DFT results

hexagonal Cd4Pt2InAl (#187)
functional: PET-OMAD-S (machine-learned potential)
lowest optical phonon at the zone centre (negative if imaginary): 50.49 cm⁻¹

rhombohedral CsIrTe2 (#166), uniaxial strain ε = +1.5% along [0001]
functional: PBEsol
lowest optical phonon at the zone centre (negative if imaginary): 49.31 cm⁻¹

Ca4BiTe2Br (I4/mmm)
functional: MACE-MPA-0 (machine-learned potential)
lowest optical phonon at the zone centre (negative if imaginary): 52.96 cm⁻¹

Mg2V4CN (P-3m1)
functional: PBEsol
lowest optical phonon at the zone centre (negative if imaginary): 71.90 cm⁻¹
resistivity from phonons at 300 K (in the basal plane): 37.89 μΩ cm
resistivity from phonons at 300 K (along c): 38.27 μΩ cm
electron-phonon coupling constant λ: 0.235
electrons' mean free path at 300 K: 6.784 nm

tetragonal HfPdCu (#107)
functional: PBEsol
lowest optical phonon at the zone centre (negative if imaginary): 140.7 cm⁻¹
resistivity from phonons at 300 K (in the basal plane): 17.58 μΩ cm
resistivity from phonons at 300 K (along c): 19.67 μΩ cm
electron-phonon coupling constant λ: 0.295
electrons' mean free path at 300 K: 9.750 nm

tetragonal Ba2ScO3Cl (#129)
functional: PBEsol
lowest optical phonon at the zone centre (negative if imaginary): 42.41 cm⁻¹
mean electronic relative permittivity: 4.140
long-wavelength refractive index (mean over directions): 2.035
birefringence (extraordinary less ordinary index): -0.011

orthorhombic boron nitride (BN) (#42), sheared by +3.6% between the [001] and [010] axes
functional: rVV10
lowest optical phonon at the zone centre (negative if imaginary): 750.4 cm⁻¹

TaMoS3Te (P3m1)
functional: r2SCAN+D3(BJ)
lowest optical phonon at the zone centre (negative if imaginary): 25.61 cm⁻¹